DFT results

compound; space group; case; theory; density of states N(E) averaged over approximately E_F ± 0.4 eV [states/eV per atom]
monoclinic Sn4Cu6Ag5Ni; #6; V_{Ag}^{0} (site 4 of 5), 32-atom cell; HSEsol; 0.260